Calculated properties

orthorhombic SnPbBiSbO4Cl2 (space group Amm2), superlattice period 1 + 1 | r2SCAN (remark: doubtful) | hole effective mass (harmonic mean over directions): 2.628 mₑ
tetragonal SrLiCuO2 (space group P-4m2), superlattice period 2 + 2 | optB88-vdW | hole effective mass (harmonic mean over directions): 1.169 mₑ
CsSrSb (space group P4/nmm) | LDA | hole effective mass (harmonic mean over directions): 1.005 mₑ
Li2SiS3 (space group Cc) | LDA (remark: doubtful) | hole effective mass (harmonic mean over directions): 2.009 mₑ
wolframite-type magnesium tungstate (space group P2/c) | r²SCAN+rVV10 (remark: doubtful) | hole effective mass (harmonic mean over directions): 3.553 mₑ
SnSeS (space group Pc), 2 + 2 superlattice | TASK (remark: doubtful) | hole effective mass (harmonic mean over directions): 0.993 mₑ
monoclinic Li3AgH4Se4 (space group P2) | rSCAN | hole effective mass (harmonic mean over directions): 0.763 mₑ
monoclinic LaBrClI (space group Pm), superlattice period 1 + 1 | r2SCAN | hole effective mass (harmonic mean over directions): 1.207 mₑ
chalcopyrite magnesium silicon arsenide | TPSS | hole effective mass (harmonic mean over directions): 0.246 mₑ
tetragonal Zn2SnGeAs4 (space group I-4), superlattice period 1 + 1 | r2SCAN (remark: doubtful: a label or description may not fit the structure that was computed) | hole effective mass (harmonic mean over directions): 0.079 mₑ
monoclinic Sc2SeSF2 (space group P21/m), superlattice period 4 + 4 | HISS+SOC | hole effective mass (harmonic mean over directions): 0.529 mₑ
chalcopyrite MgSiSb2 | r2SCAN | hole effective mass (harmonic mean over directions): 0.196 mₑ
triclinic Mg2Sn2SbPAs2 (space group P1), superlattice period 1 + 1 | PBEsol | hole effective mass (harmonic mean over directions): 0.122 mₑ
trigonal CaMg2Se3 (space group P-3m1) | LDA | hole effective mass (harmonic mean over directions): 0.365 mₑ
monoclinic Na4SiGeO6 (space group Cm), superlattice period 1 + 1 | PBEsol+D3 | hole effective mass (harmonic mean over directions): 3.756 mₑ
LiNbFeSn (space group F-43m) | mBJ | hole effective mass (harmonic mean over directions): 0.928 mₑ
monoclinic Ga2AlInPAs3 (space group Pm), superlattice period 1 + 1 | HSE06 (remark: doubtful) | hole effective mass (harmonic mean over directions): 0.202 mₑ
AgAuAl2S4 (space group P3m1), 2 + 2 superlattice | HSE06 (remark: doubtful) | hole effective mass (harmonic mean over directions): 0.907 mₑ
cubic AlNbO4 (aluminum niobate) (space group Fd-3m) | BLYP | hole effective mass (harmonic mean over directions): 1.732 mₑ
tetragonal BaLiCuO2 (space group P-4m2), superlattice period 2 + 2 | r2SCAN (remark: doubtful) | hole effective mass (harmonic mean over directions): 5.834 mₑ
wurtzite gallium nitride (space group P63mc) | AK13 | hole effective mass (harmonic mean over directions): 0.514 mₑ; vs measured: hole mass 0.6 m_e (300 K)
ZnSiSb2 (space group I-42d) | PBEsol | hole effective mass (harmonic mean over directions): 0.085 mₑ
monoclinic Rb2K2AgAuP2 (space group C2), superlattice period 1 + 1 | PBEsol+D3(BJ) (remark: doubtful) | hole effective mass (harmonic mean over directions): 1.868 mₑ
BaCaZrPbO6 (space group Cm), 1 + 1 superlattice | PBEsol (remark: doubtful: two programs disagree under PBEsol) | hole effective mass (harmonic mean over directions): 1.115 mₑ
RbAlAsH (space group R3m) | r2SCAN (remark: doubtful) | hole effective mass (harmonic mean over directions): 0.489 mₑ
hexagonal LuScH2Br4 (space group P-6m2), superlattice period 1 + 1 | rev-vdW-DF2 | hole effective mass (harmonic mean over directions): 1.389 mₑ
chalcopyrite-type zinc silicon phosphide | HSE06 | hole effective mass (harmonic mean over directions): 0.309 mₑ; vs measured: hole mass 0.4 m_e (300 K, Hall effect)
orthorhombic SnPbBi2O4Cl2 (space group Amm2) | LAK | hole effective mass (harmonic mean over directions): 2.068 mₑ
rhombohedral perovskite potassium niobate | r2SCAN (remark: doubtful) | hole effective mass (harmonic mean over directions): 1.691 mₑ
Zn2SeS (space group P-4m2), 1 + 1 superlattice | PBEsol | hole effective mass (harmonic mean over directions): 0.295 mₑ
cubic ScAlO3 (scandium aluminate) (space group Pm-3m) | r2SCAN | hole effective mass (harmonic mean over directions): 0.657 mₑ
Ga2Al2PAs3 (space group Pmm2) | r2SCAN | hole effective mass (harmonic mean over directions): 0.225 mₑ